DFT results

At the HSE06 on r2SCAN geometries level, a Zn atom (bonded to 4 O; 3.41 Å from the defect) at an O vacancy holding two H (charge 0; as two H on metals; the missing O was bonded to 2 In, 1 Ga and 1 Zn; nearest metals Ga at 2.1 Å, In at 2.2 Å, Zn at 2.3 Å, In at 2.5 Å and Zn at 3.2 Å) in amorphous InGaZnO4 (remark: such values missed their lab check; a learned potential made the glass; the sign means little, as η is near 1) shows a zinc-67 quadrupolar coupling C_Q of -23.3 MHz.